Computed values

Ra$_{2}$CmOsO$_{6}$ (#225) by r2SCAN => mean net atomic charge of Ra from Bader analysis 1.62 e, average Bader charge of Cm 2.06 e, mean net atomic charge of Os from Bader analysis 2.31 e, mean net atomic charge of O from Bader analysis -1.27 e
PdCa$_{6}$Sb$_{2}$ (#189) by r2SCAN+rVV10 => mean net atomic charge of Ca from Bader analysis 1.29 e, mean net atomic charge of Pd from Bader analysis -3.22 e, mean net atomic charge of Sb from Bader analysis -2.25 e
AuPdBa$_{2}$ (#123) by r2SCAN => mean net atomic charge of Ba from Bader analysis 1.20 e, mean net atomic charge of Pd from Bader analysis -1.23 e, mean net atomic charge of Au from Bader analysis -1.16 e
PdNbTa (#107) by r2SCAN => mean net atomic charge of Ta from Bader analysis 0.41 e, mean net atomic charge of Nb from Bader analysis 0.51 e, mean net atomic charge of Pd from Bader analysis -0.91 e
PtLaP (#194) by r2SCAN => mean net atomic charge of La from Bader analysis 1.70 e, mean net atomic charge of Pt from Bader analysis -0.95 e, mean net atomic charge of P from Bader analysis -0.75 e
Au$_{5}$Pd$_{6}$Ti (#65) by r2SCAN => mean net atomic charge of Ti from Bader analysis 1.64 e, mean net atomic charge of Pd from Bader analysis -0.10 e, mean net atomic charge of Au from Bader analysis -0.21 e
SnRhAgS$_{3}$ (#63) by r2SCAN => mean net atomic charge of Ag from Bader analysis 0.20 e, mean net atomic charge of Rh from Bader analysis 0.64 e, mean net atomic charge of Sn from Bader analysis 1.08 e, mean net atomic charge of S from Bader analysis -0.64 e
YNaRbF$_{5}$ (#15) by r2SCAN => mean net atomic charge of Rb from Bader analysis 0.92 e, mean net atomic charge of Na from Bader analysis 0.90 e, mean net atomic charge of Y from Bader analysis 2.38 e, mean net atomic charge of F from Bader analysis -0.84 e